| compound | case | method | a-axis lattice constant [Å] | average of the 8 shortest interatomic distances from the doping site [Å] | ΔV/V (per-atom volumes) [%] |
|---|---|---|---|---|---|
| body-centered cubic elemental tantalum | substitutional In (In$_{Ta}$), 1 in 32 | PBE | 3.322 | 2.941 | 0.466 |